DFT results

According to HSE06+D3(BJ), Sn2O3 [C2/m] has a calculated minimum direct band gap of 2.659 eV and a hole effective mass (harmonic mean over directions) of 0.976 m_0.